Simulation summary

* ZrNbMo$_{2}$N$_{4}$ (P2/m), +1.5% biaxial strain in the (001) plane: r2SCAN meta-GGA D(E) averaged from about 0.2 eV below to about 0.2 eV above E$_{F}$ 0.331 states/eV per atom, strain-induced change in total energy 8.896 meV per atom, mean in-plane normal stress in the tension-positive convention 8.409 GPa
* Fe$_{2}$Ni$_{2}$N (P4/mmm), +2.4% biaxial strain in the (001) plane: DFT (PBE) D(E) averaged from about 0.2 eV below to about 0.2 eV above E$_{F}$ 0.901 states/eV per atom, spin polarisation near the Fermi level -65.29 %, largest local spin magnetic moment μ$_{spin}$ 2.750 μB, strain-induced change in total energy 14.37 meV per atom, mean in-plane normal stress in the tension-positive convention 8.477 GPa
* Ni$_{3}$Cu$_{3}$Sn$_{2}$ (Pm): DFT-LDA D(E) averaged from about 0.2 eV below to about 0.2 eV above E$_{F}$ 0.447 states/eV per atom
* Te (Pm$\bar{3}$m), +2% biaxial strain in the (001) plane, other dimensions held: DFT-LDA D(E) averaged from about 0.2 eV below to about 0.2 eV above E$_{F}$ 0.573 states/eV per atom, average band velocity magnitude at E$_{F}$ 15.33 10⁵ m/s, mean in-plane normal stress in the tension-positive convention 2.629 GPa
* Ga$_{2}$AlN$_{2}$Sb (P3m1): MS2 D(E) averaged from about 0.2 eV below to about 0.2 eV above E$_{F}$ 0.180 states/eV per atom
* Ni$_{4}$Al$_{2}$BiSb (Pm), +1% uniaxial strain along [001], other dimensions held: DFT-LDA D(E) averaged from about 0.2 eV below to about 0.2 eV above E$_{F}$ 0.412 states/eV per atom, strain-induced change in total energy 0.788 meV per atom, σ$_{uniaxial}$ (tensile > 0) 1.788 GPa
* IrNi$_{3}$GeSi$_{3}$ (Pm): DFT (PBE) D(E) averaged from about 0.2 eV below to about 0.2 eV above E$_{F}$ 0.274 states/eV per atom
* TiW$_{7}$ (P2/m): LAK D(E) averaged from about 0.2 eV below to about 0.2 eV above E$_{F}$ 0.432 states/eV per atom